{"compound": "an O vacancy with added N near the interface of amorphous HfO2 on monolayer MoS2", "system": "1.1 Å into the amorphous HfO2 from interface 1", "method": "TASK", "remark": "one site in one model; shallow levels aren't counted; a stable charge may be missing", "most stable charge state for EF at the valence band maximum of monolayer MoS2 [e]": 2, "lowest-energy charge state when the Fermi level is at the conduction band edge of the MoS2 monolayer [e]": 1}